crystal & space group & case & functional & remark & result & experiment \\
\hline
monoclinic S$_{8}$Sn$_{3}$Zr & P2/m & - & r2SCAN+D3(BJ) & - & reciprocal of the direction-averaged inverse hole effective mass 0.642 m₀ & - \\
monoclinic BiSc$_{3}$Se$_{2}$Te$_{4}$ & Pm & - & DFT (PBEsol) & - & theoretical band gap 0.85 eV & - \\
Chevrel-phase InMo$_{6}$Se$_{8}$ & R-3 & substitutional boron impurity at the selenium site (3-fold site), site fraction 1/16 & DFT (PBEsol) & - & DOS within ~0.4 eV of E$_{F}$ 0.520 states/eV per atom & - \\
SiC & P3m1 & N substituting for C (site 4 of 5), 20% N & DFT (r2SCAN) & - & lattice constant a 3.078 angstrom; length of lattice vector c 12.42 angstrom; average distance from the dopant site to its 4 nearest neighbors 1.868 angstrom; ΔV/V (per-atom volumes) -1.335 % & - \\
Sc2AlN3 & P-3m1 & neutral Sc vacancy (site 3 of 3), 48-atom cell, from the pure elements & DFT (LDA) & doubtful: it includes the strain energy of another functional's geometry & formation enthalpy 10.16 eV & - \\
(110) β-tin surface & - & t$_{film}$ = 12.4 Å & RPBE & - & WF 4.21 eV & Sn (I41/amd): work function 4.43 eV (contact potential difference) \\
tetragonal CHf$_{2}$N$_{2}$Ti & I4/mmm & - & DFT (PBE) & - & lattice constant a 3.158 angstrom; length of lattice vector c 13.71 angstrom & - \\
monoclinic SSe$_{3}$Sn$_{2}$ & Cm & ultrathin sheet, N = 3 layers & TPSS & - & theoretical band gap 0.81 eV & - \\